At the TASK level, a regular C-C bond with added N in interface model 4 of SiO<sub>2</sub> on the polar faces of 4H-SiC (1.1 Å into the 4H-SiC from interface 1, the Si face, (0001), of 4H-SiC against SiO2) (remark: one site in one model; one charge is only metastable; the passivant doesn't stay bonded at the defect; the defect moves or rebonds away from this site; includes a wider rearrangement of the stack; the same calculation in HSE06 missed its lab check) shows a +2/+1 CTL referenced to the 4H-SiC VBM of -1.14 eV.